First-principles data

Mo₄Se₁₀W (space group Cm), 2D sheet, 2 layers; HSE06+D3(BJ); theoretical smallest direct gap: 1.860 eV; hole mass (harmonic mean over directions): 1.190 m_e [experiment: bulk Mo0.8W0.2Se2 (alloy, P63/mmc): smallest direct gap 1.55 eV (single crystal, 300 K, A exciton transition energy, exciton binding not added, piezoreflectance)]
CGe₂(110) surface (space group I4₁/amd), 11.0 Å film; r2SCAN meta-GGA; mean distance to the nearest neighbour: 1.961 Å; distance between the film's outermost nuclei: 9.812 Å; shortest distance between two atoms: 1.829 Å
MAX-phase niobium gallium carbide, Fe substituting for Ga, 12.5% Fe; DFT (PBEsol) (remark: doubtful); net spin moment of the cell: 2.413 μB
Mg2SSe (space group I-42d), (110) surface, 8.2 Å film; HISS; ionization potential: 7.2 eV
pyrite-type lead dioxide, Ni substituting for Pb, 1 in 8; r2SCAN meta-GGA; lattice constant a: 5.276 Å; mean distance from the doped site to its 6 nearest neighbours: 1.944 Å; change in volume per atom: -4.999 %
MgPbSe₅Sn₃ (space group Cm); r2SCAN+rVV10; theoretical band gap: 0.2 eV
Pt₄V (space group C2/m), Hf substituting for vanadium, 1 in 6; r2SCAN meta-GGA; density of states within about 0.4 eV of the Fermi level: 1.088 states/eV per atom
Mo₂V₇(100) surface (space group C2/m), 9.0 Å film; HISS (remark: doubtful: it includes the strain energy of another functional's geometry); surface energy: 3.0 J/m2